DFT results

1. AuCuSr2 (No. 225): SevenNet-l3i5 (machine-learned potential) polycrystalline shear modulus in the Voigt-Reuss-Hill approximation 12.65 GPa, VRH-averaged elastic modulus E 33.52 GPa, elastic stiffness coefficient c11 53.57 GPa, elastic stiffness coefficient c12 20.92 GPa, elastic stiffness coefficient c44 10.66 GPa, VRH Poisson's ratio 0.324
2. Ge2Si (No. 189): HSE06 electronic density of states near the Fermi level (within about 0.2 eV) 0.411 states/eV per atom
3. 1T-HfSe2 (P-3m1): optB86b-vdW lowest zone-center optical phonon frequency (negative if imaginary) 92.24 cm^-1
4. AgAuPbO2 (C2/c): BEEF-vdW atomic volume 19.4 Å³ per atom
5. KNaCu2Te2 (P-3m1): PBEsol harmonic mean of the directional hole effective masses 0.165 mₑ, polycrystalline shear modulus in the Voigt-Reuss-Hill approximation 20.23 GPa, VRH-averaged elastic modulus E 50.72 GPa, elastic stiffness coefficient c11 103.0 GPa, elastic stiffness coefficient c12 41.72 GPa
6. Cd3PbSe4 (R3m): HSE06 formation energy -0.66 eV per atom
7. C2InV4Zn (No. 187): PBEsol electronic density of states near the Fermi level (within about 0.2 eV) 0.481 states/eV per atom, polycrystalline shear modulus in the Voigt-Reuss-Hill approximation 119.7 GPa, VRH-averaged elastic modulus E 291.6 GPa, elastic stiffness coefficient c11 350.5 GPa, elastic stiffness coefficient c12 84.57 GPa, elastic stiffness coefficient c13 98.85 GPa
8. CoH6Lu (No. 166), under biaxial strain of +1.5% in the (0001) plane: r²SCAN (remark: without LO-TO splitting) highest phonon wavenumber at q = 0 (without LO–TO splitting) 2067 cm^-1
9. O2Se2SnSr2 (No. 12): HSE06 calculated band gap 2.73 eV
10. BiLu2O8P (No. 5): PBEsol lowest zone-center optical phonon frequency (negative if imaginary) 88.19 cm^-1, relative permittivity ε_r (electronic contribution, averaged over directions) 4.918, static refractive index n(0) averaged over directions 2.218
11. Ga3AlPBi3 (Amm2): PET-OMat-S (machine-learned potential) polycrystalline shear modulus in the Voigt-Reuss-Hill approximation 21.57 GPa, VRH-averaged elastic modulus E 54.91 GPa, VRH Poisson's ratio 0.273, longitudinal sound speed in the polycrystalline material 3.357 km s⁻¹, polycrystalline shear wave velocity 1.877 km s⁻¹, Debye temperature from elastic constants 199.5 K
12. C4HfZr3 (No. 221): PBEsol atomic volume 12.6 Å³ per atom
13. MgPt2ScSr (No. 119), at the lattice parameters of SrMgTiPt2: HSE06 (remark: without LO-TO splitting) highest phonon wavenumber at q = 0 (without LO–TO splitting) 322 cm^-1
14. HLiO3Y2 (No. 71): r²SCAN atomic volume 10.3 Å³ per atom
15. Cd2MgSSe2 (No. 36): HSE06 lattice parameter a 12.75 Å, lattice parameter b 7.330 Å, length of lattice vector c 6.882 Å, ρ_calc 4.536 g cm⁻³, average nearest-neighbor distance ⟨d_NN⟩ 2.530 Å, average distance from Cd to its 4 nearest neighbors 2.632 Å
16. Co2In3Ni (No. 123): PET-OMat-S (machine-learned potential) atomic volume 15.4 Å³ per atom
17. C2N4NbZr5 (No. 38): HSE06 electronic density of states near the Fermi level (within about 0.4 eV) 0.423 states/eV per atom
18. Co3PtSi8 (No. 221): PBEsol (remark: doubtful) mixing energy relative to CoSi2 and PtSi2 in the Fm-3m structure 5.307 meV atom⁻¹
19. Nb9Fe2Ru (C2/m), +2% biaxial strain in the (001) plane: SevenNet-0 (machine-learned potential) lowest zone-center optical phonon frequency (negative if imaginary) 22.67 cm^-1
20. Ga2InN6Sc3 (No. 47): PBEsol bulk elastic modulus 204 GPa
21. Mo8Ta (No. 139), under +2.25% shear between [001] and [100]: HSE12 electronic density of states near the Fermi level (within about 0.2 eV) 0.355 states/eV per atom, elastic strain energy 2.421 meV atom⁻¹, shear stress 2.441 GPa
22. ScZr3N4 (Pm-3m): HISS atomic volume 11.7 Å³ per atom
23. AlGeTe3 (No. 162): SCAN (remark: doubtful) m_e* 0.28 mₑ
24. AsNbPTa (No. 7), under biaxial strain of +0.5% in the (010) plane: SOGGA elastic strain energy 1.043 meV atom⁻¹, mean biaxial stress (tension positive) 2.261 GPa